In experiments on unstrained Bi2O3 (β, tetragonal, P-421c), the band gap is 2.58 eV. According to evGW0@r²SCAN, α-bismuth trioxide [No. 14] ([100] axis strained uniaxially by +1%) has a calculated smallest direct gap of 3.595 eV.